Simulation summary

[PBEsol] Si-face 3C-SiC(111) terminated with 2/3 ML CN and 1/3 ML Sb under −1% strain: ΔE of the grafting reaction = 0.469 eV per site